Simulation summary

AlCrF6 in R-3, rhombohedral, mercury on the aluminum site, substitution level 1/4 | GGA-PBEsol | net spin moment of the cell: 11 μB | largest spin moment on one atom: 2.479 μB
weberite strontium pyroantimonate, neutral antimony vacancy (site 1 of 2), supercell size: 44 atoms | r²SCAN+D4 | net spin moment of the cell: 5 μB | largest spin moment on one atom: 0.934 μB
alpha-V2O5 in Pmmn, Te substituting for V, 1 in 8 | GGA-PBEsol (remark: doubtful) | net spin moment of the cell: 0.498 μB | largest spin moment on one atom: 0.085 μB
F6K4Pb in R-3c, rhombohedral, neutral potassium vacancy (8-fold site), supercell size: 44 atoms | GGA-PBEsol | net spin moment of the cell: 1 μB
thortveitite (Sc2Si2O7) in C2/m, Pb substituting for Sc, 1 in 6 | r²SCAN | net spin moment of the cell: 0.999 μB | largest spin moment on one atom: 0.266 μB
Ga4Al2P3Sb3 in Pm, neutral Sb vacancy (next to 1 Al and 3 Ga), 24-atom cell | r²SCAN (remark: doubtful) | net spin moment of the cell: 0.481 μB | largest spin moment on one atom: 0.063 μB
HfZr2PtSe8 in P2/m, As substituting for Se (next to 2 Pt and 1 Zr), 1 in 16 | r²SCAN+D3(BJ) | net spin moment of the cell: 0.926 μB | largest spin moment on one atom: 0.245 μB
CuBC4N4 in P-43m, Se substituting for N, 1 in 16 | r²SCAN | net spin moment of the cell: 1 μB | largest spin moment on one atom: 0.397 μB
CsK2O8P2Yb in P-3m1, trigonal, neutral potassium vacancy, supercell size: 28 atoms | GGA-PBEsol (remark: 4f levels left out; 4f moments left out) | net spin moment of the cell: 3 μB | largest spin moment on one atom: 0.296 μB
paramontroseite vanadium dioxide in Pnma, orthorhombic, yttrium on the vanadium site, substitution level 1/8 | HSE | net spin moment of the cell: 6 μB | largest spin moment on one atom: 0.880 μB
kutnahorite (C2CaMnO6), bismuth on the calcium site, substitution level 1/4 | WC | net spin moment of the cell: 21 μB | largest spin moment on one atom: 4.546 μB
YScN2 in Pmm2, C substituting for N (site 6 of 8), 1 in 16 | r²SCAN | net spin moment of the cell: 1 μB | largest spin moment on one atom: 0.558 μB
Cl3Cs2I3Zr in Fmm2, orthorhombic, tellurium on the chlorine site (site 2 of 2), 8.33% Te doping | AM05 | net spin moment of the cell: 1 μB | largest spin moment on one atom: 0.713 μB
Ge10SiSn in P3m1, trigonal, neutral germanium vacancy (site 9 of 10), supercell size: 48 atoms | r²SCAN+rVV10 (remark: doubtful) | net spin moment of the cell: 0.220 μB | largest spin moment on one atom: 0.049 μB
ordered Ga0.125Al0.875P in P-42m, tetragonal, silicon on the aluminum site (site 2 of 4), substitution level 1/14 | HSE (remark: doubtful) | net spin moment of the cell: 0.000 μB | largest spin moment on one atom: 0.000 μB
AlCaLiN2 in P21/c, monoclinic, bismuth on the calcium site, substitution level 1/8 | GGA-PBEsol | net spin moment of the cell: 1 μB | largest spin moment on one atom: 0.114 μB
AgAuF6 in P312, trigonal, neutral fluorine vacancy, supercell size: 24 atoms | vdW-DF | net spin moment of the cell: 1 μB | largest spin moment on one atom: 0.422 μB
fergusonite yttrium niobate in C2/c, monoclinic, cadmium on the yttrium site, substitution level 1/4 | GGA-PBEsol | net spin moment of the cell: 0.914 μB | largest spin moment on one atom: 0.073 μB
BaCa2Se4Zn in Cmcm, orthorhombic, lutetium on the barium site, 25% Lu doping | HSE (remark: doubtful) | net spin moment of the cell: 0.000 μB | largest spin moment on one atom: 0.000 μB
InN7Sc4Y2 in R-3m, rhombohedral, neutral yttrium vacancy, supercell size: 42 atoms | r²SCAN+D3(BJ) (remark: doubtful: the moment doesn't fit the electron count, so bands are partly filled on this k-mesh) | net spin moment of the cell: 1.875 μB | largest spin moment on one atom: 0.445 μB
Br6CaPb2, selenium on the bromine site (next to 3 Pb) in a sheet, substitution level 1/18 | r²SCAN | net spin moment of the cell: 1 μB | largest spin moment on one atom: 0.451 μB
Ba2NbO6Tl in C2/m, monoclinic, phosphorus on the oxygen site (4-fold site), substitution level 1/24 | GGA-PBEsol | net spin moment of the cell: 1 μB | largest spin moment on one atom: 0.440 μB
MgI2 (magnesium iodide) in P3m1, trigonal, selenium on the iodine site (site 3 of 6), substitution level 1/24 | SCAN+rVV10 | net spin moment of the cell: 1.001 μB | largest spin moment on one atom: 0.456 μB
Mg2Pb3S5 in C2/m, monoclinic, bismuth on the lead site (site 1 of 2), substitution level 1/12 | GGA-PBEsol (remark: doubtful: the moment doesn't fit the electron count, so bands are partly filled on this k-mesh) | net spin moment of the cell: 0.523 μB | largest spin moment on one atom: 0.034 μB
GeKRbZn in Amm2, orthorhombic, lead on the potassium site, substitution level 1/8 | r²SCAN (remark: doubtful: the moment doesn't fit the electron count, so bands are partly filled on this k-mesh) | net spin moment of the cell: 0.500 μB | largest spin moment on one atom: 0.174 μB
FeGa5 in I4/mcm, tetragonal, zinc on the gallium site (2-fold site), substitution level 1/20 | r²SCAN (remark: doubtful) | net spin moment of the cell: 6.804 μB
BrClSr in P4/nmm, tetragonal, neutral interstitial bromine, supercell size: 24 atoms | GGA-PBEsol | net spin moment of the cell: 1 μB | largest spin moment on one atom: 0.345 μB
monoclinic fergusonite lutetium niobate, calcium on the lutetium site, substitution level 1/4 | HSE (remark: doubtful) | net spin moment of the cell: 0.250 μB | largest spin moment on one atom: 0.045 μB
rhombohedral bismuth ferrite, arsenic on the oxygen site, substitution level 1/18 | SCAN+rVV10 | net spin moment of the cell: 0.997 μB | largest spin moment on one atom: 3.953 μB
Sn2GeS2Se4 in C2/m, Bi substituting for Sn, 1 in 6 | r²SCAN+D3(BJ)-ATM (remark: doubtful) | net spin moment of the cell: 0.001 μB | largest spin moment on one atom: 0.000 μB
CdAl2SnO6 in R3, neutral Sn vacancy, 40-atom cell | r²SCAN+D3(BJ) | net spin moment of the cell: 4 μB | largest spin moment on one atom: 0.640 μB
LiCoPO4 (lithium cobalt phosphate) in C2/c, monoclinic, neutral lithium antisite on the phosphorus site, supercell size: 42 atoms | WC | net spin moment of the cell: 21.98 μB | largest spin moment on one atom: 2.803 μB